| Formula | Space group | Case | Functional | Remark | Result |
|---|---|---|---|---|---|
| MoTi3HfC5 | #160 | - | r²SCAN | - | V/N 10.6 Å³ per atom |
| Cu7Sn3 | C2/m | +3% uniaxial strain along [001] | r²SCAN | doubtful: the k-mesh, or the interpolation on it, may be too coarse | E_strained − E_unstrained 0.535 meV atom⁻¹; uniaxial stress σ (positive in tension) 0.168 GPa |
| Zn4NbMn | #216 | - | PET-OMat-S (machine-learned potential) | - | polycrystalline P-wave velocity 4.832 km/s; polycrystalline transverse sound velocity 2.803 km/s; Debye temperature from elastic constants 378.1 K |
| NiCoGeSi3 | #160 | - | MACE-MPA-0 (machine-learned potential) | - | V/N 13.8 Å³ per atom |
| C2H6Cl5SeTa | Cmc21 | - | PET-OMat-S+D3(BJ) (machine-learned potential) | - | V/N 17.3 Å³ per atom |
| PtPd2V3 | #123 | - | PBEsol | - | V/N 13.7 Å³ per atom |
| Fe2Ca3O4Cl2 | #139 | lattice parameters set to Sr3Fe2O4Cl2 values | HSE06 | - | calculated bandgap energy 0.00 eV |
| BaSrCd2 | R3m | - | MACE-MPA-0 (machine-learned potential) | - | bulk modulus K 15 GPa |
| ScY2La3O9 | #156 | - | BLYP | - | calculated bandgap energy 3.21 eV |
| NiFe2Se4 | C2/m | -0.75% biaxial strain in the (001) plane | LDA | - | magnetic moment 0.49 μB per atom |
| NiFeNb | #28 | - | MACE-MPA-0 (machine-learned potential) | - | GH 65.83 GPa; E_Hill 175.3 GPa; Poisson's ratio νH in the Hill approximation 0.331; polycrystalline P-wave velocity 5.485 km/s; polycrystalline transverse sound velocity 2.756 km/s; Debye temperature from elastic constants 388.9 K |
| C6H10N4O | #2 | 0.5 GPa | HSE06+D3 | - | calculated bandgap energy 5.10 eV |
| ZnMn | #123 | lattice parameters set to MnAl values | r2SCAN-L | - | magnetic moment 1.52 μB per atom |
| NiAu2AgIn2 | R3m | - | r2SCAN+rVV10 | doubtful: it includes the strain energy of another functional's geometry | ΔHf 0.03 eV/atom |
| CsRuO3 | R-3m | - | r²SCAN | - | density ρ 5.460 g/cm^3; mean nearest-neighbour distance 2.162 angstrom; unit-cell parameter a 5.433 angstrom; mean Cs-site bond distance (CN = 6) 2.996 angstrom |
| HfBa2OS3 | #71 | - | PBEsol | - | calculated Eg^dir 1.554 eV |
| Ti2WS2Se4 | #156 | under biaxial strain of -3% in the (0001) plane, other dimensions fixed | LAK | doubtful: the gap is so narrow that the bands may be crossed or inverted | calculated Eg^dir 0.528 eV |
| Pb5Pt2 | #166 | - | HSE06 | - | V/N 26.7 Å³ per atom |
| Pd2Cr | #11 | (001) in-plane biaxial strain of -1.2% | PBEsol | - | maximum distance from Pd to its first-shell neighbors 2.770 angstrom; perpendicular strain ε⊥ along the (001) normal 1.424 % |
| ZrAl2BaO6 | #155 | lattice parameters set to BaAl2TiO6 values | HSE06 | - | calculated Eg^dir 4.541 eV; directionally averaged hole effective mass (harmonic mean) 0.930 m₀ |
| Mo2WS2Se4 | #8 | - | r2SCAN+D3(BJ) | - | unit-cell parameter a 15.91 angstrom; lattice parameter b 3.263 angstrom; c 7.425 angstrom; density ρ 7.091 g/cm^3; mean nearest-neighbour distance 2.467 angstrom; angle between the a and c axes of the conventional cell 113.3 degrees |
| Fe5W | #189 | - | PET-OMat-S (machine-learned potential) | - | bulk modulus K 112 GPa |
| Ga2Cd2O5 | #160 | +3.6% [0001]/[11-20] shear strain | BEEF-vdW | - | E_strained − E_unstrained 1.173 meV atom⁻¹; τ_shear 0.773 GPa |
| HfBa2O4 | #139 | - | PET-OMAD-S (machine-learned potential) | - | V/N 16.4 Å³ per atom |